Within PBE0-D3(BJ)/SMD//B3LYP-D4, Si–O bond hydrolysis of SiH(SiH3)2–OH (Si cluster model) in water (3 further explicit waters, in pure water, associative path) (remark: this method missed its lab check; in ωB97M-V/SMD it lies below a neighboring minimum, so is no barrier from that side) is found to have a free energy of activation from the separated reactants to the first transition state at 25 °C (Si–O bond formation with 2 hydrogen transfers) of 81.0 kJ/mol and a relative Gibbs energy of TS2 (hydrogen transfer, 25 °C, separated reactants as zero) of 84.7 kJ/mol.
Within r2SCAN, I at a vacancy trap on the Ni sublattice of orthorhombic NiSi (space group Pnma, orthorhombic) (I next to 5 Ni and 4 Si, one Si atom moved from its own site to a site of Ni) is found to have a net Bader charge of iodine of -0.08 e and an I Bader volume of 19.9 Å^3.
Cl_i in a-HfO2/a-SiO2 between TiN(001) electrodes (+1.7 O/nm²) (2.3 Å from the electrode's outer plane at interface 1 (with the amorphous HfO2), 8.6×10¹³ per cm²) was studied in PBEsol (remark: one site in one model; the defect moves or rebonds away from this site; includes a wider rearrangement of the stack; not checked against measurements), where its defect formation energy for electrons exchanged with the electrode Fermi level, with respect to Cl2 molecules equals -2.13 eV.
Within r2SCAN, diffusion of the pair of substitutional W and a vacancy on Ti sites in bulk C54 TiSi2 (remark: not checked against measurements) is found to have a migration energy barrier of 5.61 eV.
gas-phase ligand exchange between ReF6 and Al(C2H5)3 to form Re(C2H5)F5 and Al(C2H5)2F was studied in PBE0-D3(BJ)//ωB97X-D3(BJ) (remark: not checked against measurements; strong spin-orbit coupling is left out), where its 298 K activation enthalpy for the doublet channel measured from the separated-reactant asymptote equals 5.8 kJ/mol.
Within PBEsol, the band of the bend of OH bonded to Si (the higher in wavenumber of 2 such; one mode per cell) at the reacting site after the step O-HfBr3* + H2O → O-HfBr2(OH)* + HBr (earlier: HfBr4 binds at O-H and loses Br as HBr) on α-cristobalite SiO2(101) with a single-silanol density of 4.9 nm⁻² (1.6 nm² cell) (remark: such values missed their lab check in r2SCAN+rVV10; the product may have lower forms) is found to have a harm. freq. of 1048 cm⁻¹.
Within HSE06 ΔSCF on r2SCAN geometries, a metal with a share of the trapped electrons at an O vacancy (charge 0) in In-Ga-O in the amorphous phase (In:Ga at. ratio 3:1) (remark: not checked against measurements; a learned potential made the glass; most sites may ionize in a larger cell; some sites aren't minima in HSE06; some sites include a lasting rearrangement of the glass) is found to have an In 3d core-level shift (CLS) averaged over the 14 sites with 5 O as bonded neighbours and referenced to the mean In binding energy in the defect-free film of -0.40 eV.
Within PW6B95-D3(BJ)//ωB97X-D3(BJ), the gas-phase formation of HfCl2F2 and HCl from HfCl3F and HF by protonolysis (remark: the same calculation in ωB97M-V missed its lab check on transition metals' reaction enthalpies) is found to have a H(products) − H(reactants) at 298 K of -20.9 kJ/mol.
Within r2SCAN+rVV10, the band of the bend of SiH bonded to two Cl and Si (the lower in wavenumber of 2 such; one mode per cell) at the reacting site after the step SiH2Cl2(g) → SiHCl2* + H* (at an adatom and the nearest rest atom (bare Si and bare Si)) on clean, adatom-reconstructed silicon(111)-2×2 surface (1.5 nm² cell) (remark: the product may have lower forms) is found to have a harm. freq. of 728 cm⁻¹ and a vibrational wavenumber in the harmonic approximation with hydrogen exchanged for deuterium of 575 cm⁻¹.
an N vacancy near the interface of Si3N4 on the polar faces of Al0.25Ga0.75N (0.8 Å into the Al0.25Ga0.75N from interface 2, the N face, (000-1), of Al0.25Ga0.75N against Si3N4, total charge +2, reaction: H in the N vacancy → the vacancy + H on a nearby anion) was studied in r2SCAN + transition-state theory with a kT/h prefactor (remark: one path at one site in one model; not checked against measurements), where its order of magnitude, log10(k/s⁻¹), of the forward rate with zero-point vibrational energy correction at 125 °C equals -9.4, its order of magnitude, log10(k/s⁻¹), of the forward rate with zero-point vibrational energy correction at 400 °C equals -0.1, its log10 of the ZPE-corrected reverse rate constant in s⁻¹ at 125 °C equals -26.5 and its log10 of the ZPE-corrected reverse rate constant in s⁻¹ at 400 °C equals -10.1.
Within r2SCAN, potassium at the molybdenum position in tetragonal MoSi2 (space group I4/mmm, tetragonal) is found to have a net Bader charge of potassium of 0.45 e, a local magnetic moment on K of 0 μB, a defect relaxation volume of 16.8 Å^3, a shortest potassium-silicon distance of 2.74 Å and a shortest potassium-molybdenum distance of 3.21 Å.
the reaction CH3C(O)CHC(CH2)O* → CH2C(O)CHC(CH2)O* + H* on Rh(100) was studied in optB88-vdW//rev-vdW-DF2 (remark: not checked against measurements), where its reaction energy for separately adsorbed reactants and products equals -0.39 eV.
Rhenium at the aluminum position in AlN (net spin 0 μB at charge 0 and 1 μB at charge -1, in a metastable form at charge -1) was studied in HSE06, where its (0/-) acceptor level above the valence band equals 4.61 eV and its (0/-) acceptor level below the conduction band equals 0.98 eV.
Within ωB97M-V//ωB97X-D3(BJ), gas-phase ligand exchange between HfI4 and SiH(CH3)3 to form HfHI3 and SiI(CH3)3 (remark: not checked against measurements) is found to have a singlet TS enthalpy relative to isolated reactants (T = 298 K) of 90.2 kJ/mol.
the 180° domain wall on (010) in polar orthorhombic (Pca21) Hf0.944Y0.028Nb0.028O2 (with the tetragonal pattern kept and the polar layers in register, one random arrangement of 216 sites) was studied in r2SCAN+rVV10, where its average bond length of Hf in the domain interior equals 2.145 Å, its average bond length of Y in the domain interior equals 2.270 Å, its average bond length of Nb in the domain interior equals 2.072 Å and its ⟨d(Hf)⟩ at the DW equals 2.150 Å.
Within RPBE on r2SCAN+rVV10 geometries, a shorted capacitor of monoclinic (P21/c) HfO2 (001) between RuAl(110) electrodes (8 cation planes thick, clamped to the polar phase's lattice, twofold axis a along the polar phase's long axis, CsCl-type RuAl strained to fit the film, abrupt single-domain model) (remark: not checked against measurements) is found to have an E − E_polar for the same capacitor stack of -93 meV per formula unit and an interfacial and field component of the energy relative to the capacitor with a polar film of -0.16 J/m^2.
Within r2SCAN, nitrogen at the oxygen position paired with interstitial copper in m-HfO2 (charge +2, on the O site with 3 Hf at 2.04 to 2.14 Å, atom: N with 1 Cu at 1.84 Å and 3 Hf at 2.15 to 2.20 Å, part of the defect) is found to have a N Bader charge q (ground state) of -1.34 e.
Within r2SCAN+rVV10, TaCl5 adsorbed on a free monolayer of WS2 (coverage 0.72 per nm², intact) is found to have a net QTAIM charge of the adsorbate of -0.01 e and a change in vacuum level on adsorption of -0.05 eV.
Within rev-vdW-DF2, N(CH3)2 elimination from Al(N(CH3)2)3* to Al(N(CH3)2)2* + N(CH3)2* on Al/Sc-terminated Al3Sc(111) with a Cl precoverage of 6.9 per nm² (2.03 nm² cell) is found to have a transition-state Al–N bond length for the bond being broken of 2.69 Å, an imaginary frequency of the transition state (magnitude, rigid slab) of 167 cm⁻¹, a Q_ads^TS (Bader, net) of -0.87 e and a ΔZPE‡ (forward) of -0.02 eV.
Within LC-ωPBE-D3(BJ)/SMD//B3LYP-D4, H2PO4⁻-mediated Si–O bond scission in the SiO2 model cluster Si(OSiH3)(OH)F-OSiH3 in water (3 further explicit waters, etchant at 1 mol/L, associative path) (remark: this method missed its lab check) is found to have a ΔG(separated reactants → reactant complex) at 25 °C of -2.2 kJ/mol, a first transition-state free energy referenced to the reactants at infinite separation (silicon–oxygen bond formation, 25 °C) of 19.2 kJ/mol, a G_rel of the intermediate (adduct, 25 °C, separated reactants as reference) of 10.7 kJ/mol, a ΔG(TS2, Si–O cleavage + H transfer) vs. separated reactants at 25 °C of 33.4 kJ/mol and a Gibbs free energy of the product complex relative to the separated reactants at 25 °C of 14.6 kJ/mol.
Within transition-state theory on r2SCAN+rVV10, an adsorbed Sn monomer at a type-B step (triangular microfacet) on Au(111) (remark: this method missed its lab check on barriers; only a scale, as the barrier is under 3 kT) is found to have a terrace hopping rate per path at 100 °C of 1.2e+11 s⁻¹, a terrace hopping rate per path at 250 °C of 2.6e+11 s⁻¹ and a terrace hopping rate per path at 400 °C of 4e+11 s⁻¹.
Within LDA, Sc-substituted Pbca ZrO2 (antipolar orthorhombic), Sc/(all cations) = 12.5%, compensating O vacancy site fraction = 3.12% (clamped to the polar phase's (001) plane at +2% biaxial strain, in its own lowest orientation, one quasi-random Zr28Sc4O62 cell) (remark: not checked against measurements; the polar phase is strongly distorted) is found to have an energy difference from the polar Pca2_1 film, E − E_film(Pca2_1) of -13.4 meV per formula unit.
Within r2SCAN, iron diffusion by exchange with a vacancy in hexagonal TiB2 (space group P6/mmm, hexagonal) (on Ti's site, paired with a vacancy of Ti) (remark: not checked against measurements; activation energies built on it missed their lab check) is found to have a barrier to migration parallel to the (001) plane of 5.25 eV, an E_m (3D), upper bound of 8.73 eV and a maximum saddle-point energy of the dopant-moving jumps, with the lowest dopant–vacancy pair as zero of 2.84 eV.
Within PBEsol ΔSCF on r2SCAN+rVV10 geometries, a C atom (in a molecule with no bond to the surface; bonded to 3 H and C) of intact adsorbed EtOH on amorphous Si3N4 surface with 4.3 NH2 and 4.3 NH groups per nm² (coverage 0.86 per nm²) (remark: not checked against measurements; one small patch, and a learned potential made the glass; the surface is metastable, as it has a lower form) is found to have a C 1s CLS vs. C bonded to 3 H and C in gas-phase ethanol of -1.52 eV.
the antipolar Pbca phase of HfO2 with Al and V substituted on 6.25% and 6.25% of the cation sites, respectively (stress-free, one quasi-random Hf28Al2V2O64 cell) was studied in PBEsol (remark: not checked against measurements), where its smallest of the three pseudocubic lattice parameters equals 4.943 Å, its second-longest pseudocubic lattice parameter equals 5.018 Å and its longest pseudocubic lattice constant equals 5.173 Å.
thermal ALD of NiAl on Al-terminated NiAl(100) from Ni(dmap)2, then Al(N(CH3)2)3, then H2 (doses: 10 Pa for 2 s then 100 Pa for 10 s then 100 Pa for 10 s, with 5 s purges, dmap: 1-dimethylamino-2-propoxide) was studied in a mean-field microkinetic model on RPBE//rev-vdW-DF2 (worse than guessing on published processes) (remark: this model missed its lab check; growth from the precursor alone may be false; the precursor already loosens a ligand as it lands; the model has no sink for the precursor's carbon, so any that stays limits growth; saturation is unsure, as dense layers rebuild the surface; unlimited, CVD-like growth from an endless supply of gas, with solid C favoured; the precursor alone deposits more if its residues can form a compound), where its net Al GPC at 300 °C equals 990 atoms/nm² and its net Ni GPC at 300 °C equals 810 atoms/nm².
Within HSE06, B on Ge's site next to S on Ge's site in diamond-cubic Ge (space group Fd-3m) (net spin 0 μB at charge +1 and 1 μB at charge 0) (remark: such values missed their lab check) is found to have a Franck–Condon relaxation energy in charge state +1 after a vertical transition from charge state 0 of 0.26 eV, a Huang–Rhys factor on the q = +1 potential energy surface, starting from the q = 0 structure of 18, an effective phonon energy at charge +1, +1/0 configuration coordinate of 15 meV, a Franck–Condon relaxation energy in charge state 0 after a vertical transition from charge state +1 of 0.09 eV, a Huang–Rhys factor on the q = 0 potential energy surface, starting from the q = +1 structure of 7.3 and an effective phonon energy at charge 0, +1/0 configuration coordinate of 13 meV.
S on C's site next to vanadium (V, which isn't a vacancy) on Si's site in 4H-SiC (space group P63mc) (4H polytype, charge 0, spin 3/2, on the quasi-cubic site of C and the quasi-cubic site of Si, about Cs symmetry, nucleus: Si with 4 C at 1.81 to 1.91 Å, 3.2 Å from the atom with the most spin, mean of 2 alike) was studied in PBEsol on HSE06 geometries, where its N↑ − N↓ in the atom's Voronoi cell equals 0.029 electrons.
Within LAK on r2SCAN geometries, an O atom (bonded to 2 Ga and 1 Zn; 3.79 Å from the defect) at interstitial H (charge -1; as H on metal; nearest metals Zn at 1.6 Å, Zn at 1.7 Å, Ga at 2.8 Å, Ga at 3.3 Å and Zn at 3.4 Å) in Ga-Zn-O in the amorphous phase (Ga:Zn at. ratio 1:1) (remark: such values missed their lab check; a learned potential made the glass; usually not the lowest form at this charge; includes a lasting rearrangement of the glass) is found to have a C_Q(¹⁷O) of 6.09 MHz.
Within LAK on r2SCAN geometries, a Zn atom (bonded to 4 O; 2.18 Å from the defect) at an O vacancy (charge 0; the missing O was bonded to 4 Zn; nearest metals Zn at 1.6 Å, Zn at 1.8 Å, Zn at 1.8 Å, Zn at 2.2 Å and Zn at 2.7 Å) in In-Zn-O in the amorphous phase (In:Zn at. ratio 1:5) (remark: such values missed their lab check; a learned potential made the glass; it may ionize in a larger cell) is found to have a ⁶⁷Zn NMR quadrupolar coupling parameter C_Q of 18.6 MHz.
Within LAK with a full core hole on r2SCAN geometries, an O atom (of a hydroxyl; neighbours In at 2.09 Å (which has 5 O), In at 2.19 Å (6 O); H at 0.985 Å; 0.98 Å from the defect) at interstitial H (charge +1; as a hydroxyl; nearest metals In at 2.5 Å, In at 2.7 Å, In at 2.7 Å, In at 2.9 Å and Ga at 2.9 Å) in amorphous phase of In-Ga-Zn-O with 3:2:1 cation stoichiometry (1 eV broadening, energy scale calibrated to ZnO's measured peak) (remark: not checked against measurements; a learned potential made the glass) is found to have an O K-edge absorption intensity at the top of peak 1 of 3 (as a cross section) of 1.03 Mb, a σ_abs at O K-edge peak 2 of 3 of 1.32 Mb and an oxygen K-edge X-ray absorption cross section at peak 3 of 3 of 0.33 Mb.
Within r2SCAN+rVV10, initially unpassivated molybdenum (100) surface with bromine adsorbed to an areal density of 5.1 atoms/nm² (0.79 nm² cell) (remark: r2SCAN+rVV10's magnetism here may be an artefact) is found to have a mean Bader charge per added bromine atom bonded to 4 Mo of -0.60 e and a mean Br-Mo bond length for added bromine bonded to 4 Mo of 2.881 Å.